First-principles data

At the HSE06+D3(BJ) level, a vacant oxygen site near the boundary between (001)-oriented SnO and its amorphous Al2O3 overlayer (site in the amorphous Al2O3 film, 4.9 Å off interface 2, CN = 3 (Al)) (remark: one site in one model; a lower structure may be missing; this method missed its lab check) shows a transition level above valence band of SnO (+2/0) of 0.24 eV, a transition level below conduction band of SnO (+2/0) of 0.00 eV, a transition level above valence band of amorphous Al2O3 (+2/0) of 3.60 eV and a transition level below conduction band of amorphous Al2O3 (+2/0) of 1.83 eV.